Simulation summary

| Compound | Space group | Theory | Result |
|---|---|---|---|
| Pd3GeSe | Pmc21 | r²SCAN | N(EF) 0.50 per eV per atom |
| Ni2Co6FeY3 | R-3m, rhombohedral | r²SCAN | mean atoms-in-molecules (AIM) basin volume for Y 14.4 Å³; mean atoms-in-molecules (AIM) basin volume for Fe 15.1 Å³; mean atoms-in-molecules (AIM) basin volume for Co 14.9 Å³; mean atoms-in-molecules (AIM) basin volume for Ni 13.8 Å³ |
| CrScS3 | R-3, rhombohedral | r²SCAN | Pugh's ratio B/G 1.93; compressional wave velocity 6.87 km s⁻¹; shear sound velocity 3.80 km s⁻¹; average sound velocity 4.24 km s⁻¹; TD 472 K; κ_min 1.1 W/mK |
| NpCaRbBr6 | P-31c, trigonal | r2SCAN+rVV10 shifted to the HSE06 gap | zero-frequency electronic refractive index 1.68; electronic contribution to the dielectric constant 2.84; optical constant n at 589 nm 1.71; static electronic birefringence 0.023; birefringence at 589 nm 0.027; Abbe number (νd) 38 |